Computed values

OH/H-terminated Si(100)-(2×1) (one of each per dimer, all OH on the same side of the dimer row), surface Si atom (bonded to O and 2 Si, and to F of the adsorbate; 1.5 Å below the adsorbate-free surface's top heavy atom) beside reacted XeF2 (split into Xe (with no bond to the surface) and 2 × F (on Si)), adsorption density 0.85 nm⁻²
functional: r²SCAN on r²SCAN+rVV10 geometries
remark: other products may be lower
Bader atomic charge q(Si) in the electronic ground state: 1.52 e
Bader charge on Si in the core-hole state, including the charge of the hole: 0.89 e

low quartz (SiO$_2$), $\mathrm{Sn_{Si}}$, charge 0, atom: Si with 4 O at 1.61 to 1.62 Å, 3.2 Å from the defect
functional: DFT-r2SCAN
ground-state q$_{Bader}$(Si): 3.22 e
Δq$_{Bader}$(Si) relative to the pristine bulk: -0.01 e

(0001) surface of β-Si$_3$N$_4$ with NH$_2$ and NH coverages of 6.0 and 6.0 nm⁻², Si atom (in Cl2HSi; bonded to H and 2 Cl, and to N of the surface) of the adsorbed product of the step N-H* + SiHCl3 → N-SiHCl2* + HCl, adsorption density 0.67 nm⁻²
functional: r²SCAN on r²SCAN+rVV10 geometries
remark: the product may have lower forms
Bader atomic charge q(Si) in the electronic ground state: 2.89 e
Bader charge on Si in the core-hole state, including the charge of the hole: 2.41 e
change in adsorbate Bader electron population from the ground state to the core-hole state (overestimates electron transfer): 0.37